sapphire (Al$_{2}$O$_{3}$), complex formed by gallium on the aluminum site and chlorine on the oxygen site, lowest-energy structure taken separately for each charge | r2SCAN (remark: one charge would lose its carrier to a band; not checked against measurements) | transition level above valence band (+2/+1): -0.53 eV | pressure coefficient of the transition level's height above the valence band (+2/+1): -14 meV/GPa | pressure coefficient of the transition level's depth below the conduction band (+2/+1): 63 meV/GPa
gas-phase dissociative ionization e⁻ + Zr(NHtBu)(OMe)3 → Zr(NHtBu)(OMe)2 + OCH3⁺ (rearranged) + 2 e⁻ | B2GP-PLYP-D3(BJ)//ωB97X-D3(BJ) (remark: not checked against measurements) | thermochemical threshold energy at 0 K: 12.11 eV